DFT results

According to DFT (PBEsol), randomly placed Ga atoms on Si sites in NiSi (Pnma, #62) (6% of Si sites, equivalent to 3.1 per 100 total lattice sites) has a d_min(Ga–Ga) of 2.71 Å, a minimum Ga–Si nearest-neighbor distance of 2.65 Å, a minimum Ga–Ni nearest-neighbor distance of 2.32 Å, a d_min(Si–Si) of 2.60 Å, a minimum Si–Ni nearest-neighbor distance of 2.23 Å and a d_min(Ni–Ni) of 2.57 Å.